Crystal  Symmetry  System  Method  Result
In<sub>6</sub>N<sub>5</sub>As  No. 157  neutral antisite arsenic on the indium sublattice (site 1 of 3), 36-atom simulation cell  DFT (LDA)  theoretical occupied-unoccupied gap 0.000 eV
wurtzite-stannite Ag<sub>2</sub>HgSnSe<sub>4</sub>  -  silicon at the tin position, substituted fraction x = 1/4  DFT (r2SCAN)  theoretical occupied-unoccupied gap 0.031 eV
Cd5Hg3S4Se4  R3m  Cl substituting for Se (site 2 of 4), 1 in 12  DFT (LDA)  theoretical occupied-unoccupied gap 0.000 eV
chalcopyrite AgAlS<sub>2</sub>  -  bismuth at the sulfur position, substituted fraction x = 1/16  hybrid DFT (HSE06)  theoretical occupied-unoccupied gap 0.918 eV; net spin magnetisation per cell 1 μ_B; max. atomic spin moment m<sub>s</sub> 0.267 μ_B